Computed values

Formula	Space group	Case	Functional	Remark	Result	experiment
ordered Hg0.25Zn0.75S	Pm, No. 6	at a pressure of 3 GPa	DFT-PBEsol	-	longest Zn–X distance (X = first-shell neighbor) 2.326 angstrom; ΔV/V_0 -3.739 %	-
FeCo3Se8	R-3	-	PET-OMat-S (machine-learned potential)	-	shear modulus (VRH average) 69.18 GPa; isotropic Young's modulus in the Voigt–Reuss–Hill (VRH) scheme 171.5 GPa; elastic stiffness coefficient c11 199.4 GPa; elastic stiffness coefficient c12 61.37 GPa; elastic stiffness coefficient c13 69.17 GPa; elastic stiffness coefficient c33 188.2 GPa	-
ordered Sn0.25Si0.75	P3m1, No. 156	(0001)-plane biaxial strain: +1.6%, cell clamped out of plane	DFT-HSE06	-	calculated smallest direct gap 0.387 eV	-
ZrAsBr	-	nanosheet, uniaxial strain of +2.4% in the sheet plane, transverse to the shortest primitive vector, no Poisson relaxation	DFT-PBEsol	-	energy difference ΔE with respect to the unstrained lattice 3.528 meV per atom; 2D uniaxial stress σ (positive in tension) 1.246 N/m	-
monoclinic hafnium(IV) oxide	-	-	DFT-PBEsol	-	calculated VBM–CBM gap 3.97 eV	band gap = 5.8 eV (monoclinic)
ScNbC2	R-3m	-0.5% biaxial strain in the (0001) plane	AM05	doubtful: it includes the strain energy of another functional's geometry	energy difference ΔE with respect to the unstrained lattice -1.675 meV per atom	-
Mo3WS4Te4	Pm, No. 6	(001)-plane biaxial strain: +1.5%, cell clamped out of plane	r2SCAN+D3(BJ)	-	calculated VBM–CBM gap 0.00 eV	-
KBiTi2O6	I-42m	-	LDA+U	-	V/N 11.4 Å3/atom	-